Relaxed structures from a DFT study of interstitial Na at the Cd core of the Frank partial of interstitial type in CdTe (F-43m)

They can include metastable forms and reference structures, such as a clean host or a free molecule. Learned potentials proposed many of the starting structures, and made any amorphous part.

The defect in the dipole's cell (Cd312NaTe312, charge +2, net moment 1 μB), relaxed in r2SCAN:
625
Lattice="24.1519 -24.6526 0.0031 23.9229 24.6526 -0.1369 0 0 18.5481" pbc="T T T"
Cd 38.888 -4.822 -0.074
Te 25.3 3.316 -0.051
Te 33.491 3.337 -0.08
Cd 28.009 4.247 -0.066
Te 19.865 7.14 -0.057
Te 28.035 7.098 -0.086
Cd 22.587 8.013 -0.073
Te 22.678 10.864 -0.089
Cd 25.37 11.793 -0.105
Cd 17.416 12.193 -0.069
Te 27.93 -15.612 -0.032
Cd 30.621 -14.76 -0.027
Te 14.686 -12.534 0.008
Te 30.633 -11.94 -0.031
Cd 17.255 -11.257 -0.014
Cd 33.401 -11.348 -0.03
Cd 25.304 -10.854 -0.037
Te 33.363 -8.487 -0.035
Te 17.362 -8.415 -0.011
Cd 12.058 -8.159 0.016
Te 25.339 -8.014 -0.036
Cd 36.139 -7.97 -0.036
Cd 19.938 -7.164 -0.026
Cd 28.039 -7.117 -0.038
Te 12.231 -5.335 0.045
Cd 6.777 -5.105 0.008
Te 36.077 -5.07 -0.029
Te 19.968 -4.304 -0.023
Te 28.097 -4.263 -0.034
Cd 30.83 -3.455 -0.04
Cd 22.639 -3.307 -0.03
Te 6.726 -2.286 -0.006
Te 30.801 -0.555 -0.009
Te 22.615 -0.45 -0.035
Cd 17.06 0.314 -0.032
Cd 25.325 0.465 -0.031
Te 17.018 3.328 0.021
Cd 19.742 4.256 -0.033
Te 11.858 8.565 0.024
Cd 14.697 8.774 -0.027
Te 14.639 11.648 -0.045
Cd 11.824 5.806 0.295
Cd 36.882 -0.222 0.388
Te 8.095 1.557 2.004
Te 43.142 -2.361 2.148
Cd 40.542 -1.399 2.099
Cd 13.678 -1.03 2.09
Te 40.475 1.41 2.106
Cd 34.536 8.709 2.148
Cd 24.14 23.217 2.149
Te 40.256 -5.801 2.203
Cd 43.02 -5.178 2.186
Te 16.011 -4.681 2.234
Cd 8.073 -1.241 2.221
Cd 5.397 2.397 2.174
Cd 45.566 2.404 2.166
Te 12.861 4.116 2.233
Cd 32.086 4.326 2.237
Te 37.365 4.486 2.198
Cd 39.975 5.754 2.19
Te 23.957 7.081 2.249
Te 32.088 7.209 2.208
Cd 26.655 8.026 2.233
Te 26.729 10.872 2.215
Te 18.645 11.082 2.249
Te 34.686 11.541 2.174
Cd 21.375 11.862 2.231
Cd 29.389 11.903 2.198
Te 21.417 14.701 2.207
Te 29.461 14.752 2.187
Cd 24.111 15.594 2.198
Cd 16.093 16.021 2.227
Cd 32.046 15.965 2.182
Te 24.118 18.428 2.176
Cd 26.772 19.413 2.176
Te 24.253 -23.263 2.273
Te 21.382 -19.448 2.286
Cd 24.019 -18.423 2.282
Te 16.01 -16.096 2.305
Te 31.926 -15.745 2.28
Te 23.958 -15.601 2.285
Cd 18.612 -14.908 2.296
Cd 26.62 -14.637 2.28
Te 34.689 -12.345 2.314
Te 18.657 -12.08 2.297
Te 26.628 -11.809 2.286
Cd 13.289 -11.742 2.325
Cd 21.271 -10.929 2.286
Cd 29.329 -10.945 2.286
Te 37.437 -9.05 2.279
Te 21.315 -8.084 2.288
Te 29.352 -8.107 2.286
Cd 15.949 -7.536 2.274
Cd 32.101 -7.402 2.284
Cd 23.983 -7.084 2.286
Te 8.233 -5.86 2.302
Te 32.117 -4.523 2.288
Te 24.031 -4.233 2.283
Cd 34.903 -3.974 2.327
Cd 18.564 -3.395 2.296
Cd 26.732 -3.318 2.287
Te 2.852 -2.404 2.312
Te 18.508 -0.51 2.295
Te 26.738 -0.462 2.288
Cd 21.206 0.474 2.282
Cd 29.438 0.463 2.312
Te 21.162 3.335 2.286
Te 29.417 3.317 2.263
Cd 23.893 4.231 2.273
Cd 15.649 4.591 2.264
Te 5.053 5.208 2.263
Cd 7.701 6.099 2.271
Te 15.84 7.512 2.278
Cd 18.592 8.221 2.262
Cd 13.345 12.729 2.274
Te 13.431 -8.911 2.354
Cd 10.809 -4.599 2.36
Te 34.794 -0.983 2.361
Cd 10.54 9.48 2.374
Te 10.885 -1.761 2.457
Cd 37.66 1.693 2.696
Te 39.063 -2.084 4.409
Cd 11.782 5.476 4.443
Cd 38.931 -4.896 4.533
Cd 44.427 -1.436 4.475
Cd 36.796 -0.404 4.471
Te 4.034 1.44 4.478
Te 44.334 1.373 4.468
Cd 41.697 2.253 4.529
Cd 8.985 2.363 4.535
Te 33.551 3.388 4.548
Te 41.399 5.042 4.491
Te 35.953 7.974 4.475
Cd 30.701 8.135 4.53
Cd 38.507 9.298 4.487
Te 22.682 10.866 4.549
Te 30.761 10.997 4.518
Cd 25.373 11.8 4.535
Cd 33.294 12.337 4.5
Te 25.434 14.643 4.516
Te 17.376 14.999 4.548
Cd 28.096 15.644 4.506
Cd 20.127 15.684 4.529
Te 20.144 18.509 4.505
Te 28.117 18.483 4.486
Cd 22.832 19.397 4.499
Te 22.889 22.229 4.473
Cd 25.546 -22.239 4.551
Te 25.302 -19.417 4.591
Cd 20.091 -18.519 4.618
Cd 27.943 -18.442 4.585
Te 20.006 -15.716 4.615
Te 27.922 -15.622 4.593
Cd 30.608 -14.767 4.581
Cd 22.642 -14.653 4.608
Te 14.704 -12.529 4.627
Te 30.626 -11.946 4.604
Te 22.634 -11.824 4.61
Cd 33.386 -11.324 4.632
Cd 17.261 -11.227 4.605
Cd 25.305 -10.849 4.607
Te 9.509 -9.48 4.643
Te 33.358 -8.475 4.613
Te 17.348 -8.386 4.591
Te 25.343 -8.008 4.607
Cd 36.145 -8.008 4.615
Cd 19.939 -7.175 4.606
Cd 28.044 -7.112 4.609
Cd 6.807 -5.073 4.599
Te 36.109 -5.113 4.639
Te 19.98 -4.315 4.595
Te 28.105 -4.256 4.61
Cd 14.697 -3.933 4.626
Cd 30.842 -3.461 4.615
Cd 22.649 -3.305 4.599
Te 6.846 -2.243 4.565
Cd 4.164 -1.379 4.601
Te 30.835 -0.553 4.626
Te 22.632 -0.449 4.593
Cd 17.107 0.412 4.622
Cd 25.343 0.466 4.61
Cd 33.456 0.494 4.642
Te 25.307 3.316 4.593
Te 16.97 3.368 4.584
Cd 19.723 4.257 4.595
Cd 28.013 4.251 4.586
Te 8.975 5.169 4.595
Cd 35.859 5.164 4.561
Te 19.863 7.141 4.583
Te 28.039 7.101 4.553
Cd 22.586 8.014 4.57
Te 11.841 8.322 4.626
Cd 14.648 8.738 4.582
Te 14.601 11.607 4.595
Cd 17.381 12.159 4.565
Cd 12.033 -8.112 4.673
Te 12.144 -5.281 4.748
Te 14.592 -1.076 4.679
Te 11.728 1.766 4.938
Cd 11.558 -1.094 5.083
Cd 37.834 1.967 5.617
Cd 43.006 -5.182 6.829
Te 43.125 -2.368 6.781
Cd 40.507 -1.447 6.752
Te 7.69 1.397 6.8
Te 40.33 1.35 6.806
Cd 45.601 2.389 6.772
Te 37.384 4.454 6.82
Cd 39.929 5.767 6.778
Te 32.097 7.207 6.846
Cd 34.543 8.712 6.811
Te 34.688 11.542 6.82
Cd 29.389 11.902 6.839
Te 21.419 14.696 6.848
Te 29.453 14.751 6.829
Cd 24.112 15.597 6.834
Cd 32.031 15.975 6.82
Te 24.134 18.432 6.815
Cd 26.792 19.418 6.803
Cd 24.176 23.238 6.773
Te 24.308 -23.242 6.888
Te 21.409 -19.456 6.923
Te 29.207 -19.399 6.916
Cd 24.033 -18.421 6.911
Te 16.006 -16.077 6.939
Te 31.907 -15.708 6.912
Te 23.975 -15.598 6.92
Cd 18.605 -14.89 6.928
Cd 26.638 -14.636 6.918
Te 34.693 -12.396 6.926
Te 18.648 -12.061 6.927
Cd 13.299 -11.763 6.946
Te 26.641 -11.805 6.922
Cd 21.265 -10.922 6.929
Cd 29.34 -10.933 6.924
Te 37.433 -9.066 6.934
Te 21.311 -8.076 6.927
Te 29.378 -8.09 6.924
Cd 15.98 -7.598 6.939
Cd 32.126 -7.354 6.934
Cd 23.98 -7.074 6.924
Te 40.247 -5.819 6.858
Te 16.099 -4.749 6.926
Te 32.177 -4.471 6.931
Te 24.028 -4.224 6.923
Cd 34.961 -3.86 6.949
Cd 18.613 -3.379 6.914
Cd 26.731 -3.31 6.93
Te 2.887 -2.396 6.907
Te 35.032 -0.849 6.854
Te 18.555 -0.501 6.917
Te 26.759 -0.454 6.932
Cd 21.24 0.482 6.913
Cd 5.088 2.444 6.88
Te 21.156 3.343 6.914
Te 29.438 3.311 6.899
Cd 23.887 4.235 6.908
Cd 32.108 4.323 6.871
Cd 7.716 6.152 6.902
Te 23.962 7.084 6.888
Te 15.815 7.501 6.917
Cd 26.659 8.028 6.873
Cd 18.586 8.218 6.9
Cd 10.54 9.41 6.917
Te 26.728 10.873 6.855
Te 18.637 11.076 6.885
Cd 21.371 11.856 6.867
Cd 13.34 12.718 6.922
Cd 16.091 16.008 6.871
Te 13.447 -8.934 6.965
Te 8.171 -5.85 6.95
Cd 8.086 -1.416 6.954
Cd 29.472 0.452 6.961
Cd 15.909 4.546 6.974
Cd 10.7 -4.522 7.082
Te 12.983 4.732 7.099
Te 10.76 -1.754 7.6
Te 12.029 2.146 7.645
Te 14.543 -0.908 8.816
Cd 9.233 2.525 8.802
Cd 37.017 0.014 8.854
Te 39.008 -2.062 9.041
Cd 44.43 -1.425 9.093
Te 44.292 1.385 9.055
Cd 41.654 2.305 9.142
Te 41.391 5.086 9.087
Te 35.979 7.91 9.099
Cd 38.499 9.3 9.12
Cd 33.292 12.343 9.139
Cd 28.083 15.634 9.147
Te 20.152 18.523 9.145
Te 28.084 18.47 9.137
Cd 22.837 19.417 9.127
Te 22.902 22.249 9.09
Te 25.296 -19.406 9.236
Cd 20.094 -18.513 9.235
Cd 27.935 -18.43 9.238
Te 20.011 -15.707 9.241
Te 27.929 -15.612 9.241
Cd 30.62 -14.762 9.247
Cd 22.646 -14.651 9.236
Te 30.63 -11.943 9.243
Te 22.642 -11.821 9.242
Cd 33.399 -11.353 9.244
Cd 25.311 -10.842 9.239
Te 33.359 -8.493 9.243
Te 25.35 -8.001 9.239
Cd 19.944 -7.158 9.247
Cd 28.051 -7.1 9.239
Cd 38.914 -4.867 9.177
Te 19.975 -4.298 9.25
Te 28.126 -4.244 9.24
Cd 14.672 -3.752 9.153
Cd 22.647 -3.301 9.246
Te 30.945 -0.528 9.243
Te 22.634 -0.443 9.241
Cd 17.058 0.315 9.243
Te 3.948 1.427 9.231
Te 25.311 3.318 9.224
Te 33.549 3.377 9.197
Cd 28.022 4.245 9.218
Cd 19.74 4.26 9.243
Cd 35.882 5.067 9.19
Te 9.056 5.265 9.212
Te 19.863 7.143 9.22
Te 28.042 7.097 9.19
Cd 22.585 8.017 9.204
Cd 30.706 8.127 9.169
Te 22.676 10.868 9.19
Te 30.765 10.992 9.155
Te 14.636 11.647 9.239
Cd 25.368 11.797 9.173
Cd 17.415 12.183 9.21
Te 25.422 14.639 9.158
Te 17.392 15.017 9.193
Cd 20.142 15.701 9.169
Cd 25.473 -22.228 9.251
Te 14.693 -12.522 9.272
Cd 17.261 -11.249 9.255
Te 9.511 -9.478 9.271
Te 17.368 -8.407 9.26
Cd 12.06 -8.159 9.291
Cd 36.136 -7.973 9.251
Te 12.231 -5.335 9.32
Cd 6.775 -5.106 9.286
Te 36.087 -5.081 9.277
Cd 30.863 -3.427 9.252
Te 6.722 -2.286 9.273
Cd 4.064 -1.393 9.265
Cd 25.351 0.466 9.253
Te 17.017 3.329 9.295
Te 11.857 8.563 9.299
Cd 14.695 8.774 9.25
Cd 33.626 0.482 9.369
Cd 11.823 5.805 9.57
Cd 37.731 1.995 10.49
Cd 40.521 -1.39 11.318
Te 8.098 1.557 11.278
Te 43.13 -2.351 11.404
Cd 13.678 -1.033 11.364
Cd 5.401 2.399 11.444
Cd 45.499 2.385 11.393
Cd 39.994 5.807 11.41
Cd 34.564 8.695 11.416
Te 34.695 11.532 11.449
Cd 24.125 23.223 11.438
Te 24.206 -23.259 11.54
Cd 15.951 -7.535 11.546
Te 40.246 -5.807 11.491
Cd 43.004 -5.162 11.462
Te 16.013 -4.68 11.506
Cd 8.074 -1.241 11.496
Te 40.381 1.403 11.458
Te 29.44 3.303 11.532
Te 12.861 4.117 11.509
Cd 23.896 4.232 11.543
Cd 32.111 4.312 11.525
Cd 15.648 4.592 11.539
Te 37.42 4.57 11.502
Te 5.055 5.209 11.538
Cd 7.702 6.101 11.546
Te 23.96 7.083 11.522
Te 32.108 7.2 11.481
Cd 26.659 8.025 11.508
Cd 18.591 8.224 11.54
Te 26.731 10.871 11.489
Te 18.644 11.085 11.533
Cd 21.374 11.866 11.511
Cd 29.393 11.902 11.473
Te 21.415 14.704 11.494
Te 29.463 14.752 11.461
Cd 24.107 15.603 11.476
Cd 16.088 16.021 11.509
Cd 32.05 15.962 11.462
Te 24.11 18.437 11.456
Cd 26.765 19.417 11.454
Te 21.392 -19.453 11.554
Cd 24.021 -18.421 11.554
Te 16.022 -16.044 11.573
Te 31.926 -15.743 11.556
Te 23.964 -15.598 11.558
Cd 18.627 -14.882 11.564
Cd 26.623 -14.632 11.554
Te 34.688 -12.343 11.59
Te 18.665 -12.057 11.571
Te 26.633 -11.803 11.56
Cd 13.295 -11.745 11.593
Cd 21.28 -10.915 11.561
Cd 29.334 -10.937 11.56
Te 37.427 -9.035 11.574
Te 13.435 -8.912 11.627
Te 21.324 -8.071 11.562
Te 29.359 -8.099 11.56
Cd 32.105 -7.38 11.557
Cd 23.993 -7.073 11.561
Te 8.235 -5.863 11.578
Cd 10.811 -4.602 11.636
Te 32.131 -4.505 11.573
Te 24.046 -4.222 11.556
Cd 34.913 -3.9 11.624
Cd 18.566 -3.393 11.568
Cd 26.749 -3.307 11.561
Te 2.838 -2.4 11.593
Te 34.849 -0.93 11.641
Te 18.51 -0.508 11.567
Te 26.797 -0.451 11.556
Cd 29.528 0.44 11.57
Cd 21.209 0.476 11.55
Te 21.164 3.337 11.557
Te 15.84 7.512 11.554
Cd 10.54 9.482 11.649
Cd 13.341 12.743 11.555
Te 10.884 -1.764 11.733
Cd 37.099 -0.006 13.151
Te 39.036 -2.05 13.631
Te 4.029 1.443 13.742
Te 44.295 1.384 13.734
Te 41.405 5.1 13.741
Cd 11.784 5.48 13.718
Cd 25.54 -22.236 13.793
Cd 38.895 -4.853 13.793
Te 6.844 -2.242 13.839
Cd 44.371 -1.43 13.754
Cd 41.67 2.316 13.788
Cd 8.989 2.365 13.808
Te 33.533 3.32 13.838
Cd 28.021 4.242 13.846
Cd 35.762 5.108 13.761
Te 28.047 7.094 13.821
Te 35.955 7.935 13.753
Cd 22.587 8.013 13.843
Cd 30.711 8.131 13.795
Cd 38.496 9.291 13.75
Te 22.684 10.866 13.825
Te 30.767 10.993 13.79
Cd 25.375 11.8 13.806
Cd 17.38 12.174 13.846
Cd 33.305 12.323 13.776
Te 25.436 14.643 13.787
Te 17.369 15.014 13.837
Cd 28.097 15.644 13.778
Cd 20.119 15.703 13.809
Te 20.128 18.529 13.79
Te 28.118 18.483 13.757
Cd 22.818 19.41 13.776
Te 22.846 22.243 13.754
Te 25.304 -19.414 13.865
Cd 20.109 -18.504 13.876
Cd 27.944 -18.437 13.86
Te 20.017 -15.701 13.885
Te 27.925 -15.617 13.867
Cd 30.612 -14.758 13.855
Cd 22.653 -14.643 13.879
Te 14.699 -12.53 13.904
Te 30.632 -11.937 13.877
Te 22.641 -11.815 13.884
Cd 33.392 -11.307 13.906
Cd 17.255 -11.226 13.877
Cd 25.313 -10.842 13.882
Te 9.515 -9.492 13.919
Te 33.36 -8.458 13.886
Te 17.346 -8.384 13.866
Cd 12.037 -8.119 13.947
Te 25.351 -8.002 13.883
Cd 36.136 -7.934 13.896
Cd 19.937 -7.173 13.879
Cd 28.052 -7.104 13.885
Cd 6.808 -5.071 13.872
Te 19.981 -4.313 13.867
Te 28.114 -4.25 13.885
Cd 14.699 -3.936 13.899
Cd 30.846 -3.421 13.893
Cd 22.65 -3.304 13.868
Cd 4.162 -1.376 13.875
Te 30.89 -0.53 13.925
Te 22.638 -0.448 13.858
Cd 17.108 0.412 13.894
Cd 25.352 0.464 13.857
Te 25.311 3.315 13.858
Te 16.971 3.368 13.857
Cd 19.723 4.257 13.867
Te 8.977 5.171 13.87
Te 19.864 7.14 13.858
Te 11.842 8.326 13.902
Cd 14.649 8.743 13.856
Te 14.602 11.613 13.869
Te 12.147 -5.287 14.022
Te 36.073 -5.038 13.964
Te 14.594 -1.078 13.952
Cd 33.618 0.338 13.997
Te 11.731 1.767 14.212
Cd 11.562 -1.092 14.357
Cd 37.708 2.075 14.699
Cd 40.416 -1.342 15.959
Cd 45.635 2.389 15.988
Cd 39.958 5.821 16.026
Cd 24.167 23.235 16.038
Te 24.335 -23.243 16.147
Te 40.212 -5.763 16.139
Cd 42.976 -5.145 16.099
Te 43.035 -2.324 16.063
Te 7.689 1.399 16.069
Te 40.291 1.442 16.084
Cd 5.087 2.447 16.143
Cd 32.096 4.317 16.126
Te 37.367 4.543 16.072
Te 32.093 7.201 16.119
Cd 26.662 8.023 16.137
Cd 34.552 8.685 16.087
Te 26.73 10.869 16.124
Te 34.695 11.519 16.099
Cd 21.372 11.86 16.14
Cd 29.39 11.901 16.107
Te 21.419 14.7 16.119
Te 29.455 14.749 16.099
Cd 24.113 15.596 16.104
Cd 32.033 15.974 16.089
Te 24.136 18.43 16.079
Cd 26.793 19.417 16.074
Te 21.402 -19.46 16.192
Te 29.208 -19.397 16.19
Cd 24.03 -18.421 16.184
Te 16.003 -16.04 16.22
Te 31.91 -15.703 16.186
Te 23.976 -15.598 16.194
Cd 18.614 -14.877 16.192
Cd 26.64 -14.633 16.192
Te 34.696 -12.387 16.199
Te 18.645 -12.052 16.202
Cd 13.299 -11.77 16.225
Te 26.647 -11.801 16.197
Cd 21.266 -10.92 16.201
Cd 29.347 -10.923 16.197
Te 37.431 -9.048 16.194
Te 13.447 -8.941 16.243
Te 21.308 -8.076 16.201
Te 29.393 -8.079 16.199
Cd 15.979 -7.601 16.215
Cd 32.14 -7.321 16.205
Cd 23.977 -7.078 16.196
Te 8.173 -5.852 16.221
Te 16.099 -4.752 16.201
Te 32.194 -4.439 16.205
Te 24.019 -4.228 16.196
Cd 18.612 -3.381 16.187
Cd 26.721 -3.318 16.195
Te 2.881 -2.396 16.177
Cd 8.09 -1.414 16.224
Te 18.554 -0.503 16.188
Te 26.727 -0.462 16.196
Cd 29.433 0.443 16.199
Cd 21.24 0.479 16.177
Te 21.156 3.34 16.185
Te 29.422 3.305 16.17
Cd 23.888 4.231 16.173
Cd 15.91 4.546 16.247
Cd 7.718 6.156 16.176
Te 23.964 7.08 16.158
Te 15.817 7.5 16.189
Cd 18.587 8.219 16.174
Cd 10.543 9.417 16.191
Te 18.639 11.078 16.159
Cd 13.342 12.733 16.19
Cd 16.082 16.057 16.151
Cd 34.949 -3.655 16.27
Cd 10.703 -4.522 16.353
Te 35.136 -0.702 16.351
Te 12.984 4.733 16.373
Te 10.763 -1.754 16.872
Te 12.028 2.148 16.92
Te 14.545 -0.909 18.09
Cd 9.229 2.526 18.075
Te 44.454 1.35 18.343
Cd 41.881 2.269 18.291
Na 38.732 2.925 18.341
Cd 14.672 -3.752 18.428
Te 39.019 -1.987 18.355
Cd 44.418 -1.473 18.354
Cd 33.442 0.396 18.364
Cd 35.775 5.051 18.427
Te 41.37 5.053 18.37
Te 35.967 7.883 18.402
Cd 30.697 8.13 18.434
Cd 38.49 9.288 18.412
Te 30.761 10.994 18.427
Cd 33.289 12.343 18.405
Te 25.425 14.635 18.426
Cd 28.085 15.631 18.418
Cd 20.142 15.713 18.435
Te 20.149 18.537 18.398
Te 28.087 18.467 18.406
Cd 22.846 19.404 18.395
Te 22.902 22.236 18.358
Cd 25.486 -22.224 18.517
Te 25.292 -19.404 18.51
Cd 20.102 -18.518 18.506
Cd 27.933 -18.43 18.511
Te 19.997 -15.717 18.513
Cd 22.639 -14.663 18.51
Te 22.634 -11.833 18.514
Te 9.51 -9.479 18.542
Cd 4.069 -1.393 18.529
Te 3.958 1.427 18.499
Te 9.057 5.266 18.486
Te 17.392 15.029 18.455
